Calculated properties

At the SCAN level, a fluorine-for-nitrogen substitution (F<sub>N</sub>) (site 1 of 3) in Hf<sub>6</sub>VCN<sub>6</sub> (#139) (16.7% F) shows a density of electronic states g(E) within roughly 0.4 eV on either side of the Fermi level of 0.337 states/eV per atom. At the SCAN+rVV10 level, a tellurium-for-copper substitution (Te<sub>Cu</sub>) in AgCu<sub>2</sub>PS<sub>4</sub> (#31) (1 in 8) shows a total magnetic moment per cell of 1 μ_B and a largest on-site spin moment of 0.255 μ_B. At the B3LYP level, a nitrogen-for-oxygen substitution (N<sub>O</sub>) (next to 2 H) in H<sub>2</sub>FePO<sub>5</sub> (#15) (3.33% N) (remark: not the ground state) shows a computed widest DOS gap near the Fermi level E<sub>F</sub> of 1.819 eV, a computed HOMO-LUMO gap of 1.819 eV, a total magnetic moment per cell of 29 μ_B and a largest on-site spin moment of 4.119 μ_B. According to GGA-PBEsol, an atomically thin sheet of ordered InTe<sub>0.5</sub>S<sub>0.5</sub> (remark: doubtful) has a CBM depth below vacuum of 4.78 eV.